First-principles data

Hg3Zn5O8 (space group Pm) by MACE-MPA-0+D3(BJ) (machine-learned potential) -> lowest zone-center optical phonon frequency (negative if imaginary) 16.83 cm⁻¹